DFT results

BaPbF2Br2 (#166) by SevenNet-0 (machine-learned potential) => V/N 29 Å³/atom
InBN2 (Cm) by r²SCAN => smallest first-neighbour distance of nitrogen 1.471 Å, first-shell N bond distance (max.) 1.535 Å